First-principles data

Within PBEsol, a neutral Cu-on-Ag antisite in Au<sub>4</sub>AgCu<sub>2</sub> (Pbam) (supercell size: 28 atoms) is found to have an electronic density of states near the Fermi level (within about 0.4 eV) of 0.310 states/eV per atom.
Within PBEsol, a Hf<sub>2</sub>TiNbN<sub>4</sub>(100) slab (I-4m2) (8.8 Å slab) is found to have an E<sub>surf</sub> of 1.60 J m⁻².
Within PBEsol, a neutral Se vacancy in KTl2TaSe4 (I-42m) (32-atom cell, from the pure elements) is found to have a formation energy E<sub>f</sub> of 3.90 eV.
Within r2SCAN, a neutral Rh-on-Ca antisite in Ca4RhPd3 (P4/mmm) (32-atom cell, from the pure elements) is found to have a formation energy E<sub>f</sub> of 1.95 eV.
Within r2SCAN, the (010) surface plane of Li<sub>2</sub>PbO<sub>3</sub> (lithium metaplumbate) (C2/c) (4.6 Å slab) is found to have an E<sub>vac</sub> − E<sub>CBM</sub> of 4.11 eV.
Within PBEsol+D3, an As atom occupying a S lattice site in ordered Mg<sub>0.5</sub>Zn<sub>0.5</sub>S<sub>0.25</sub>Te<sub>0.75</sub> (Pm) (on 1 of 4 sublattice sites) (remark: doubtful: it includes the strain energy of another functional's geometry) is found to have a ΔE<sub>sub</sub> of 2.56 eV.
Ba9Ga4 (I4/m) was studied in HSE06 (remark: doubtful: it includes the strain energy of another functional's geometry), where its formation energy equals -0.22 eV per atom.
Within r2SCAN, a neutral Ag-on-Sn antisite in Nb<sub>4</sub>AgSnC<sub>2</sub> (P-6m2) (32-site supercell, all Δμ = 0 relative to the elemental phases) is found to have a formation energy E<sub>f</sub> of -0.01 eV.